First-principles data

crystal & symmetry & system & method & remark & result \\
\hline
BaBiO3 & Pm-3m & at 2 GPa & WC & - & density of states within about 0.2 eV of the Fermi level 0.161 states/eV per atom \\
Ga3Zn3Cd2 & R32, no. 155 & - & r2SCAN+D3(BJ) & doubtful & density of states within about 0.2 eV of the Fermi level 0.319 states/eV per atom \\
PbNi2Co & P4/mmm, no. 123 & - & optB88-vdW+SOC & - & density of states within about 0.2 eV of the Fermi level 0.956 states/eV per atom; largest spin moment on one atom 0.822 μB; largest orbital moment on one atom, in size 0.077 μB \\
MoCrAs2 & Pmc21, no. 26 & - & HSE12s & - & density of states within about 0.2 eV of the Fermi level 0.394 states/eV per atom \\
FeRuBa2O6 & Fm-3m, no. 225 & - & AM05 & - & density of states within about 0.2 eV of the Fermi level 0.672 states/eV per atom; spin polarisation near the Fermi level 59.28 %; largest spin moment on one atom 3.617 μB \\
Pd3RuGe4 & Pm, no. 6 & (001) biaxial strain, ε = +2% & TASK & - & density of states within about 0.2 eV of the Fermi level 0.356 states/eV per atom \\
Cu3FeTi4 & P4/mmm, no. 123 & - & r2SCAN & doubtful & density of states within about 0.2 eV of the Fermi level 0.812 states/eV per atom; spin polarisation near the Fermi level -4.34 %; shear modulus (Hill average) 43.23 GPa; Young's modulus (Hill average) 117.4 GPa; elastic constant C11 179.5 GPa; elastic constant C12 115.6 GPa \\
Zn2Ag3CuSr4 & Cm, no. 8 & - & HSE06 & - & density of states within about 0.2 eV of the Fermi level 0.455 states/eV per atom \\
Fe2Ni5Mn & I4/mmm, no. 139 & - & TM & - & density of states within about 0.2 eV of the Fermi level 0.612 states/eV per atom; spin polarisation near the Fermi level -31.67 %; largest spin moment on one atom 3.301 μB \\
Bi & I4/mmm & - & HSE12s & - & density of states within about 0.2 eV of the Fermi level 0.568 states/eV per atom; mean Fermi velocity 15.65 10⁵ m/s \\
BiSn2Au & R-3m, no. 166 & - & TM & doubtful: it relaxed to a cell whose proportions differ from the given one's by over 8% & density of states within about 0.2 eV of the Fermi level 0.569 states/eV per atom; mean Fermi velocity 9.079 10⁵ m/s \\
GaAu2Mg & P63/mmc, no. 194 & - & r2SCAN+rVV10 & - & density of states within about 0.2 eV of the Fermi level 0.206 states/eV per atom \\